According to GGA-PBE, KLaHf2O6 in P4/mmm has a calculated energy gap of 3.43 eV. According to HSE06@PBE, an ultrathin sheet of WS2 (bilayer, parallel stacking, S over S) has a calculated energy gap of 2.21 eV.